TaNb3Co2Si4 [Cm] by GGA-PBEsol -> formation energy -0.76 eV/atom
NiSi2 [Fm-3m] by r²SCAN (remark: without LO-TO splitting) -> highest zone-center phonon 332 cm-1
CO₂ [P4₂/mnm] by M08-SO -> theoretical band gap 11.01 eV
Fe2PdNi5 [Pbam], +0.5% biaxial strain in the (001) plane by GGA-PBEsol -> lattice constant a 5.068 Å, lattice constant b 10.12 Å, lattice constant c 3.512 Å, density 9.432 g/cm³, mean distance to the nearest neighbour 2.457 Å, shortest distance from Fe to its first shell of neighbours 2.435 Å
MgCd2Sc6Pb3 [C2/m] by HSE -> theoretical band gap 0.00 eV
Hg₃BeS₂Se₂ [R3m] by r²SCAN -> volume 24.7 Å³/atom
MgBe₃Se₄ (magnesium beryllium selenide) [P-43m], ε_biax = +3% in the (001) plane by HSE -> theoretical smallest direct gap 3.364 eV, hole mass (harmonic mean over directions) 0.448 m_e, energy relative to the unstrained cell 11.19 meV/atom, mean in-plane stress, positive in tension 3.011 GPa
D022 VAl3 [I4/mmm] by SCAN -> density of states within about 0.2 eV of the Fermi level 0.206 states/eV per atom, mean Fermi velocity 2.008 10⁵ m/s